compound	symmetry	case	theory	remark	result
Pt2 Si1	No. 139	free-standing 0.63 nm diameter [001] nanowire, 12 atoms per unit cell, composition Pt₈Si₄	RPBE on rescaled r2SCAN geometries	this method missed its lab check on elements' work functions	work function 4.89 eV
Co	No. 225	free-standing 1.27 nm diameter [110] nanowire, 30-atom repeat unit	GGA-PBEsol	this method missed its lab check on elements' work functions	work function 4.70 eV
Si1 Ti1	No. 62	free-standing 1.95 nm thick (100) film, slab of 24 atomic layers cleaved to leave Ti 0.86 Å above the underlying Si plane on each face	r²SCAN	this method missed its lab check on elements' work functions	work function 2.88 eV
Ir1 Si1	No. 62	free-standing 1.88 nm thick (001) film, slab of 24 atomic layers cleaved to leave Si 0.89 Å above the underlying Ir plane on each face	r²SCAN	this method missed its lab check on elements' work functions	work function 4.86 eV
N-covered Al(100) at a coverage of 0.8 N atoms/nm², starting from the clean surface	-	periodic surface cell, 1.27 nm² in area	RPBE//r2SCAN+rVV10	a rebuilt layer, which a real surface needn't reach; r2SCAN+rVV10 missed its lab check on level shifts	work function Φ 4.22 eV; Δφ vs. the unmodified surface -0.02 eV
Nb1 Si2	No. 180	free-standing 1.01 nm diameter [0001] nanowire, 36 atoms per unit cell, composition Nb₁₂Si₂₄	RPBE on rescaled r2SCAN geometries	this method missed its lab check on elements' work functions; partly reconstructed from the ideal cut	work function 4.05 eV
Al3Zr	I4/mmm	free-standing 1.22 nm thick (101) film, D023 structure, 25 atomic layers, both faces Al-terminated and cut 0.49 Å above the next Al layer	r²SCAN	this method missed its lab check on elements' work functions	work function 4.70 eV
initially bare Ag(100), after adsorbing 18.1 O per nm²	-	1.33 nm² cell	RPBE//r2SCAN+rVV10	a rebuilt layer, which a real surface needn't reach; r2SCAN+rVV10 missed its lab check on level shifts; the slab may be too thin	work function Φ 5.24 eV; Δφ vs. the unmodified surface 1.20 eV
N1 Ta2	No. 164	free-standing 0.47 nm diameter [2-1-10] nanowire, 4 atoms per unit cell, composition Ta₂N₂	PBEsol on rescaled r2SCAN geometries	this method missed its lab check on elements' work functions; counted from a Fermi level inside its gap	work function 4.20 eV
Ru2Al3	I4/mmm	free-standing 0.71 nm thick (001) film, 5 atomic layers, both faces Al-terminated and cut 1.26 Å above the next Ru layer	PBEsol on rescaled r2SCAN geometries	this method missed its lab check on elements' work functions	work function 3.40 eV
Hf1 N1	No. 225	free-standing 0.44 nm diameter [100] nanowire, 6 atoms per unit cell, composition Hf₃N₃	RPBE on rescaled r2SCAN geometries	this method missed its lab check on elements' work functions; run without spin, though it may be magnetic	work function 2.59 eV
Al3 Cu2	No. 164	free-standing 0.62 nm diameter [10-10] nanowire, 15 atoms per unit cell, composition Al₉Cu₆	PBEsol on rescaled r2SCAN geometries	this method missed its lab check on elements' work functions; run without spin, though it may be magnetic	work function 4.34 eV
adlayer of EtCp on Al-terminated NiAl(100)	-	slab area 1.49 × 10⁻¹⁴ cm² per cell	rev-vdW-DF2	-	work function at a coverage of 2.7 per nm² 3.42 eV; mean atoms-in-molecules (Bader) net charge per adsorbate at 2.7 per square nanometre -2.05 e; work function at a coverage of 3.3 per nm² 3.37 eV; mean atoms-in-molecules (Bader) net charge per adsorbate at 3.3 per square nanometre -1.55 e; work function at a coverage of 4.0 per nm² 3.65 eV; mean atoms-in-molecules (Bader) net charge per adsorbate at 4.0 per square nanometre -1.37 e
OsSi	Pm-3m	free-standing 0.57 nm diameter [100] nanowire, 6 atoms per repeat, as Os3Si3	RPBE on rescaled r2SCAN geometries	this method missed its lab check on elements' work functions	work function 4.34 eV
N1 Ta1	No. 187	free-standing 1.3 nm thick (0001) film, 9 atomic layers, Ta-terminated on both sides, ordered Cl adlayer of 6.7 atoms/nm² on the top surface	r²SCAN	this method missed its lab check on elements' work functions	average work function of the top and bottom surfaces 4.62 eV
F-covered Rh(111) at a coverage of 8.0 F atoms/nm², starting from the clean surface	-	periodic surface cell, 0.75 nm² in area	r2SCAN+rVV10	r2SCAN+rVV10's magnetism here may be an artefact; this method missed its lab check on level shifts	work function Φ 7.23 eV; Δφ vs. the unmodified surface 1.99 eV
Pd1 Si1	No. 62	free-standing 0.61 nm thick (001) film, slab of 8 atomic layers cleaved to leave Si 0.73 Å above the underlying Pd plane on each face	RPBE on rescaled r2SCAN geometries	this method missed its lab check on elements' work functions	work function 4.45 eV
NO adsorbed on Al/Ru-terminated RuAl(110)	-	slab area 1.01 × 10⁻¹⁴ cm² per cell	rev-vdW-DF2	-	work function at a coverage of 13.8 per nm² 6.07 eV; mean atoms-in-molecules (Bader) net charge per adsorbate at 13.8 per square nanometre -0.50 e
Si2 W1	No. 139	free-standing 1.14 nm thick (110) film, 5 layers of atoms, upper face decorated with ordered chlorine adatoms at an areal density of 5.6 nm⁻²	r²SCAN	this method missed its lab check on elements' work functions	average work function of the top and bottom surfaces 5.06 eV
HCOO overlayer on Ir(100)	-	slab area 1.19 × 10⁻¹⁴ cm² per cell	rev-vdW-DF2	-	work function at a coverage of 8.4 per nm² 6.21 eV; mean atoms-in-molecules (Bader) net charge per adsorbate at 8.4 per square nanometre -0.45 e; work function at a coverage of 10.1 per nm² 6.33 eV; mean atoms-in-molecules (Bader) net charge per adsorbate at 10.1 per square nanometre -0.46 e
Al2 Sc1	No. 227	free-standing 0.5 nm thick (100) film, 5 atomic layers, symmetric Al termination	PBEsol on rescaled r2SCAN geometries	this method missed its lab check on elements' work functions	work function 4.33 eV
MoP	P-6m2	free-standing 1.13 nm thick (11-20) film, 7 atomic layers, with 5.6 H atoms/nm² adsorbed in an ordered layer on the top face	r²SCAN	this method missed its lab check on elements' work functions; magnetic here, unlike the bulk, perhaps spuriously	average work function of the top and bottom surfaces 4.71 eV
W(110), with half a layer of O in threefold hollows (2×1), after adsorbing 3.5 Cl per nm²	-	1.13 nm² cell	r2SCAN+rVV10	this method missed its lab check on level shifts	work function Φ 5.05 eV; Δφ vs. the unmodified surface -0.08 eV
TiSi₂(C54)(001), rearranged from the bare surface, at 0.6 adsorbed Br per nm²	-	periodic surface cell, 1.57 nm² in area	r2SCAN+rVV10	a rebuilt layer, which a real surface needn't reach	work function Φ 4.59 eV; Δφ vs. the unmodified surface 0.09 eV
ZrN(100) + 14.3 H/nm² (adsorbed on the bare surface)	-	periodic surface cell, 0.84 nm² in area	rev-vdW-DF2//r2SCAN+rVV10	a rebuilt layer, which a real surface needn't reach	work function Φ 4.00 eV; Δφ vs. the unmodified surface 1.28 eV
Al3 Ni2	No. 164	free-standing 0.46 nm diameter [2-1-10] nanowire, 5 atoms per unit cell, composition Al₃Ni₂	r²SCAN	this method missed its lab check on elements' work functions	work function 4.05 eV
Co1 Si1	No. 198	free-standing 1.75 nm thick (100) film, 32 atomic layers thick, Co/Si termination on both sides, each cut 0.87 Å above the adjacent Co/Si layer, ordered F adsorption on the top side at a coverage of 5.2 atoms/nm²	PBEsol on rescaled r2SCAN geometries	this method missed its lab check on elements' work functions	average work function of the top and bottom surfaces 5.33 eV
adlayer of OH on Al/Cu-terminated η2-CuAl(001) (axes b < c < a)	-	slab area 1.23 × 10⁻¹⁴ cm² per cell	rev-vdW-DF2	the surface itself rearranges; may be far too high, as forms that rebuild the surface were set aside	work function at a coverage of 10.6 per nm² 3.85 eV; mean atoms-in-molecules (Bader) net charge per adsorbate at 10.6 per square nanometre -0.85 e
Ni	No. 225	free-standing 0.46 nm diameter [110] nanowire, 4-atom repeat unit	RPBE on rescaled PBEsol geometries	this method missed its lab check on elements' work functions	work function 4.32 eV
RuSi	Pm-3m	free-standing 2.27 nm thick (110) film, 11 atomic layers	PBEsol on rescaled r2SCAN geometries	this method missed its lab check on elements' work functions	work function 5.03 eV
Au	No. 225	free-standing 2.3 nm diameter [110] nanowire, 69-atom repeat unit	r²SCAN	this method missed its lab check on elements' work functions	work function 5.11 eV
Si2 Zr1	No. 63	free-standing 1.73 nm thick (010) film, slab of 11 atomic layers cleaved to leave Si 2.14 Å above the underlying Zr plane on each face	RPBE on rescaled r2SCAN geometries	this method missed its lab check on elements' work functions	work function 5.18 eV